Computed values

formula  space group  system  functional  remark  result
amorphous InGaZnO4 quenched at 270 K/ps  -  In atom (neighbours O at 2.07, 2.09, 2.15, 2.26 and 2.27 Å; nearest metal Zn at 3.09 Å; 5.61 Å from the defect) at an O vacancy (charge +1; the missing O was bonded to 2 In and 1 Ga; nearest metals In at 2.0 Å, In at 2.1 Å, Ga at 2.3 Å, Ga at 3.5 Å and In at 3.8 Å)  LAK on r2SCAN geometries  not checked against measurements; a learned potential made the glass; the isotropic part lacks core polarization; this form is never the stable one in HSE06  isotropic hyperfine constant A_iso of ¹¹⁵In 46.4 MHz; ¹¹⁵In hyperfine coupling tensor principal component (smallest in magnitude) 44.2 MHz; principal hyperfine parameter A_ii of ¹¹⁵In (second largest in magnitude) 44.7 MHz; largest-magnitude principal value of the ¹¹⁵In hyperfine tensor 50.1 MHz
P-doped wurtzite Al0.67Sc0.33N (4.17% anion substitution)  -  no applied stress, one SQS realization with cell contents Al32Sc16P2N46  r2SCAN+rVV10  -  v_L along c at constant D 9.01 km/s
beta-Ga2O3  C2/m  interstitial O, in its lowest form at each charge  DFT (r2SCAN)  not checked against measurements  defect relaxation volume for q = 0 8.8 Å3; biaxial strain coefficient of the formation energy, (001) plane, tensile strain positive, charge state q = 0 -141 meV/%; strain derivative of the defect formation energy under uniaxial tension along [100], charge state 0 3 meV/%
CuAl2  I4/mcm  Fe migration by the vacancy mechanism, on Al's site, paired with a vacancy of Al, rich limits set by the pure elements or spontaneous vacancies, ignoring other compounds  RPBE on r2SCAN geometries  the same calculation in r2SCAN missed its lab check; an upper bound; a lower path may be missing; diffusion in real samples may be far faster  E_a for diffusion, equilibrium c_v, Cu-rich 1.75 eV; E_a for diffusion, equilibrium c_v, Al-rich 1.97 eV
Os  P6_3/mmc, #194  glide on (10-11) with slip vector 1/3[-12-10]  RPBE on r2SCAN geometries  not checked against measurements  γ_usf, relaxed parallel as well as perpendicular to the slip plane 1790 mJ/m²
the aqueous cleavage of the Si-O bond of Si(OH)3-OTi(OH)3 (a cluster model of a silicate of Ti) by water (helped by H3PO4)  -  3 further explicit waters, etchant at 1 mol/L, associative path  ωB97M-V/C-PCM//B3LYP-D4  this method missed its lab check; in ωB97M-V/SMD it lies below a neighboring minimum, so is no barrier from that side; includes the metal's uptake of water; the metal may hold too few waters; forms with a further bridge, which can be much lower, were left out  Gibbs free energy of the first transition state (Si-O bond formation) relative to the separated reactants at 25 °C 61.0 kJ mol⁻¹
isolated Mn⁰–Sn⁰ atom pair  -  lowest electronic state located, positive if the negative end points away from Sn  scalar-relativistic r2SCAN  -  electric dipole moment μ(r = 0.3 Å) 1.93 D; electric dipole moment μ(r = 0.35 Å) 2.12 D; electric dipole moment μ(r = 0.4 Å) 1.35 D; electric dipole moment μ(r = 0.45 Å) 0.15 D; electric dipole moment μ(r = 0.5 Å) -0.19 D; electric dipole moment μ(r = 0.6 Å) 0.75 D
gas-phase reaction GaCl2(NHEt) → GaCl2(NH2) + C2H4  -  -  PBE0-D3(BJ)  -  modulus of the imaginary harmonic frequency of the transition structure 931 1/cm; internuclear distance of the partially broken C-H bond in the activated complex 1.774 Å; internuclear distance of the partially broken N-C bond in the activated complex 1.553 Å; interatomic distance between nitrogen and hydrogen in the transition state, for the bond that forms 1.131 Å
Si2H6* → SiH3SiH2* + H* on Ir(111) precovered with 7.8 Si/nm²  -  surface cell area 1.03 nm²  rev-vdW-DF2  -  silicon-hydrogen distance in the activated complex (bond being broken) 1.65 Å; TS imaginary mode frequency with a frozen slab (absolute value) 195 1/cm; net Bader charge of the adsorbate at the transition state -0.09 e; ZPE correction to the forward barrier -0.06 eV
fluorine-passivated wurtzite ZnO(10-10) with 11.9 fluorine atoms per nm²  -  reaction Zn(THF)* + 2 F* → Zn vacancy + ZnF2(THF)(g) at a top Zn atom (originally bonded to 4 F and 1 O), 1.34 nm² surface cell  r2SCAN+rVV10  not checked against measurements; the surface is metastable, as it has a lower form  desorption energy of the etching product 2.98 eV
Hf-Ir-Sn compound HfIrSn  P-62m, #189  geometry optimized at the r²SCAN level  r2SCAN + Boltzmann transport with a constant relaxation time  this method missed its lab check on Hall coefficients for a constant mean free path; so anisotropic that a polycrystal's value can lie far from the mean; numerically unsure, as it hardly conducts in one direction  low-field ordinary Hall constant at 295 K for a field applied along the a direction (positive if hole-like) 10.5 ×10⁻¹⁰ m³/C; low-field ordinary Hall coefficient R_H at 295 K for B ∥ c 7.90 ×10⁻¹⁰ m³/C; orientationally averaged weak-field ordinary Hall coefficient at 295 K 9.65 ×10⁻¹⁰ m³/C
Mo(110) with adsorbed H2O2 and no other surface species or termination layer  -  coverage 0.89 per nm², reacted: split into 2 × OH (on Mo), 1 O-O bond opened  r2SCAN+rVV10  this method missed its lab check  energy of reactive adsorption from the gas phase, negative for exothermic adsorption -6.78 eV
the reaction AlHI2* → AlI2* + H* on Al-terminated Al3Ti(110)  -  -  optB88-vdW//rev-vdW-DF2  this method puts whole depositions too far uphill  ΔE_r (each adsorbed species calculated separately) 0.05 eV
gaseous MnCl(CO)2  -  name: dicarbonylchloromanganese  ωB97M-V//ωB97X-D3(BJ)  a ground state's spin is unsure; spin-contaminated  C 2p AO contribution to the excess-electron MO (optimized anion) 42 %; Mn 3d AO contribution to the excess-electron MO (optimized anion) 28 %; O 2p AO contribution to the excess-electron MO (optimized anion) 24 %; proportion of the added electron's orbital lying outside the occupied shells of the free atoms at the optimized anion geometry 7 %; r.m.s. radius of the attached electron's orbital in the geometry-optimised anion 1.8 Å
gas-phase reaction MoH2Cp2 + Si(OH)(NH2)3 → MoH2(OSi(NH2)3)Cp + CpH  -  second reactant: a molecular model of a silanol on nitride; surface modeled: silicon nitride  transition-state theory with Eckart tunneling on r2SCAN-D4//ωB97X-D3(BJ)  not checked against measurements  log₁₀ of the second-order rate constant (cm³ molecule⁻¹ s⁻¹) in the infinite-pressure limit at 100 °C -34.2; log₁₀ of the second-order rate constant (cm³ molecule⁻¹ s⁻¹) in the infinite-pressure limit at 200 °C -30.5; log₁₀ of the second-order rate constant (cm³ molecule⁻¹ s⁻¹) in the infinite-pressure limit at 300 °C -28.0; log₁₀ of the second-order rate constant (cm³ molecule⁻¹ s⁻¹) in the infinite-pressure limit at 400 °C -26.3
wurtzite Al0.67Sc0.33N with Mg on 8.33% of the cation sites and Si on 8.33% of the cation sites  -  stress-free, one quasi-random Al24Sc16Si4Mg4N48 cell  r2SCAN+rVV10  -  effective coordination number of aluminum 3.9; average bond length of Al 1.903 Å; effective coordination number of scandium 3.9; average bond length of Sc 2.072 Å; effective coordination number of silicon 3.9; average bond length of Si 1.785 Å
acetic acid adsorbed on bare monoclinic WO3(001)  -  molecular adsorption, coverage 0.92 nm⁻²  r2SCAN+rVV10  -  electronic adsorption energy ΔE_ads, exothermic negative -1.47 eV
isolated Cr⁰–Ba⁰ atom pair  -  lowest electronic state found, relative to the separated-atom limit  scalar-relativistic ωB97M-V  not checked against measurements  interatomic potential at 0.3 Å 8315.9 eV; interatomic potential at 0.35 Å 5622.1 eV; interatomic potential at 0.4 Å 3961.4 eV; interatomic potential at 0.45 Å 2845.0 eV; interatomic potential at 0.5 Å 2042.7 eV; interatomic potential at 0.6 Å 1100.8 eV
Y-doped rocksalt AlN with 4.17% of the cation sites substituted  -  no applied stress, one SQS realization with cell contents Al46Y2N48  r2SCAN+rVV10  this method missed its lab check  energy relative to the wurtzite phase 331.1 meV per formula unit
Y,Ta-codoped polar orthorhombic HfO2 (Pca2₁) with 3.12% Y and 3.12% Ta on the cation sites  -  cell relaxed to zero stress, single Hf30YTaO64 SQS, all units switched together via the tetragonal structure  r2SCAN+rVV10  this method missed its lab check; real films switch at far lower fields  E_c (intrinsic, max. path slope, forward) 18.2 MV/cm; ideal coercive field from the steepest point of the switching energy profile, backward 18.3 MV/cm
gaseous TeMe(SiH3)  -  name: methyl(silyl)tellurium  r2SCAN-D4//ωB97X-D3(BJ)  not checked against measurements  vertical IP 8.10 eV; adiabatic ionization potential 7.94 eV; AEA (anion consists of loosely bound fragments) 0.43 eV; anion vertical detachment energy (anion consists of loosely bound fragments) 2.35 eV
TiCl4 on F/H-terminated GaN(10-10) (one F atop every surface Ga, one H atop every surface N)  -  molecular adsorption, coverage 1.01 nm⁻²  r2SCAN+rVV10  not checked against measurements; at best metastable, as a reacted form is lower in r2SCAN+rVV10  electronic adsorption energy ΔE_ads, exothermic negative -1.11 eV
substitutional Hf on the Mo site with an adjacent H adatom in freestanding single-layer 2H-MoS2  -  -  r2SCAN+rVV10  the same atoms are lower as another defect; not checked against measurements  formation energy when neutral (from hcp Hf, H2 gas and bcc Mo) -0.20 eV
electron-induced loss of a singly charged chlorine cation from gas-phase ScCl2I leaving neutral ScClI and 2 free electrons  -  -  CCSD(T)//ωB97X-D3(BJ)  not checked against measurements  thermochemical threshold E_th(0 K) 18.25 eV